Calculated properties

DFT-PBEsol predicts that orthorhombic neodymium gallium oxide has a magnetic moment of 0.6 μB per atom.